First-principles data

W diffusion along the Σ3(111)[1-10] symmetric tilt GB in bcc Mo by r2SCAN (remark: this method missed its lab check) → segregation energy from its most stable site in bulk Mo (negative if bound) 0.00 eV